Calculated properties

[EAM (force field)] Ni7 Ta2 (C2/m): polycrystalline shear modulus in the Voigt-Reuss-Hill approximation = 53.38 GPa, Young's modulus E in the Hill approximation = 144.6 GPa, isotropic Poisson ratio (VRH) = 0.355, isotropic aggregate V_P = 4.456 km s⁻¹, v_t (polycrystal) = 2.114 km s⁻¹, elastic-constant Debye temperature T_D = 309.8 K
[GGA-PBEsol] Pb3 Si2 Sn5 (Imm2): mean density of states in a window of roughly ±0.2 eV centred on E_F = 0.162 states/eV per atom
[EAM (force field)] CuMo8 (I4/mmm): bulk modulus K = 224 GPa
[AM05] Rb1 Sc1 Te2 (R-3m): second-order elastic constant C13 = 18.37 GPa, second-order elastic constant C33 = 56.40 GPa, second-order elastic constant C44 = 19.61 GPa, isotropic Poisson ratio (VRH) = 0.249, isotropic aggregate V_P = 3.375 km s⁻¹, v_t (polycrystal) = 1.951 km s⁻¹
[r²SCAN+D3(BJ)-ATM] C10H5ClO3 (P-1): computed bandgap = 2.60 eV
[PET-OMat-S (machine-learned potential)] Ag1 Co2 Sb4 (R-3m) (remark: without LO-TO splitting): ω_max(Γ) = 197 cm^-1
[r²SCAN+SOC] α-WC: mean density of states in a window of roughly ±0.2 eV centred on E_F = 0.133 states/eV per atom
[DFT-LDA] Co2 Ir3 Mo1 (P-6m2), at the lattice parameters of MoCu3Co2: mean density of states in a window of roughly ±0.2 eV centred on E_F = 1.046 states/eV per atom, spin polarisation in the vicinity of the Fermi level = 0.78 %, highest spin magnetic moment among all atomic sites = 1.294 μB
[ωB97X] Al1 As2 Ga3 P2 (R3m): computed direct band gap = 6.779 eV
[PBEsol+DMFT] In3 Pd2 Pt1 Ti3 (P-62m), ε = +3.6% along [0001], all other strain components zero: largest screened d-shell local moment in the paramagnetic phase = 0.458 μB, maximum short-time (τ = 0) d-shell moment = 1.687 μB, mass enhancement m*/m = 1.488
[GGA-PBEsol] Ti3Cu2In3 (P-62m), +1.6% biaxial strain in the (0001) plane: volume per atom = 17.1 Å3/atom
[r2SCAN meta-GGA] Mo3 W4 (I4/mmm), uniaxial [110] strain of +1%: mean transverse strain ε_trans = -0.286 %